First-principles data

reaction WO<sub>2</sub>Cl<sub>2</sub>* + Zn* → WO<sub>2</sub>Cl* + ZnCl* on the W(110) surface
functional: optB88-vdW//rev-vdW-DF2
remark: the same calculation in rev-vdW-DF2 missed its lab check; a pose with a barely broken bond is lower; only an estimate, as no saddle converged
activation barrier with respect to the separately adsorbed reactants: 0.23 eV

reaction CCH<sub>2</sub>CHCCCH<sub>2</sub>CHC* + O* → CCHCH<sub>2</sub>CCCHCHC* + OH* on the Ir(111) surface
functional: rev-vdW-DF2
remark: this method missed its lab check
activation barrier with respect to the separately adsorbed reactants: 1.20 eV

reaction RhCl(CO)<sub>2</sub>* + Zn* → Rh(CO)<sub>2</sub>* + ZnCl* on the Rh(111) surface
functional: rev-vdW-DF2
remark: this method missed its lab check; close to its periodic image, so may depend on the cell's size; a lower path, on which other bonds change too, may exist
activation barrier with respect to the separately adsorbed reactants: 0.50 eV

AlH3F* + RuF4* → RuHF4* + AlH2F* on Ru(0001)
functional: RPBE//rev-vdW-DF2
remark: only an estimate, as no saddle converged
activation barrier with respect to the separately adsorbed reactants: 1.74 eV

the reaction Al(CH3)2* + MoF6* → Al(CH3)2F* + MoF5* on Mo(110)
functional: rev-vdW-DF2
remark: this method missed its lab check; an adsorbed state has a lower form, perhaps behind a barrier; only an estimate, as no saddle converged; the top lies below the separated reactants or products
activation barrier with respect to the separately adsorbed reactants: -0.47 eV

reaction AlH3I* + TiI3* → TiHI3* + AlH2I* on the Al-terminated Al3Ti(110) surface
functional: optB88-vdW//rev-vdW-DF2
remark: the same calculation in rev-vdW-DF2 missed its lab check
activation barrier with respect to the separately adsorbed reactants: 0.20 eV